| formula | symmetry | case | method | remark | Fermi contact hyperfine parameter a of ¹¹⁵In [MHz] | ¹¹⁵In anisotropic HF coupling A_aniso (A∥ = A_iso + 2A_aniso) [MHz] |
|---|---|---|---|---|---|---|
| bixbyite In2O3 | Ia-3 | Al on In's site next to N on O's site, charge +2, spin 1/2, on the In site with 6 O at a mean 2.19 Å, about C1 symmetry, nucleus: In with 5 O at 2.10 to 2.17 Å, 3.04 Å from the atom with the most spin | PBEsol on HSE06 geometries | the isotropic part lacks core polarization | 3.94 | 5.31 |